Calculated properties

PBEsol on r²SCAN+rVV10 geometries gives an isolated slab with 8 metal-atom layers built from bulk P42/nmc ZrO2 in the (100) orientation (top and bottom surfaces each with 1 HCl added per 37 Å², Miller indices of the 3.6 × 3.6 × 5.2 Å cell) (remark: not checked against measurements; sensitive to the arrangement of H) an abs. face-to-face vacuum-level offset of 0.01 eV.

PBEsol on r²SCAN+rVV10 geometries gives an isolated slab with 8 metal-atom layers built from bulk P42/nmc Hf0.5Zr0.5O2 in the (112) orientation (indices based on a 3.6 × 3.6 × 5.2 Å unit cell, layered Hf/Zr ordering, 3 adsorbed NH3 per face, 37 Å² surface cell) (remark: not checked against measurements; it may have no barrier to the lower form; some molecules are loosely bound and turn easily; sensitive to the arrangement of H; only metastable) an abs. face-to-face vacuum-level offset of 0.02 eV.

r²SCAN on r²SCAN+rVV10 geometries predicts that a free-standing (110) film of 8 cation layers cut from cubic (Fm-3m) HfO2 (with 2 H2O taken up on each face per 36 Å² cell) (remark: not checked against measurements; the film left that phase as it relaxed, and what it became depends on the search; sensitive to the arrangement of H) has an abs. face-to-face vacuum-level offset of 0.01 eV.